Calculations on H2FePO5 (C2/c, #15) with r2SCAN+rVV10 (remark: not the ground state) yield a largest single-site spin moment (m_max) of 4.069 μ_B.
With r2SCAN, we obtain for the (0 1 0) facet of ZnVO3 (Cmcm, #63) (film thickness 15.2 Å) a largest single-site spin moment (m_max) of 0.802 μ_B.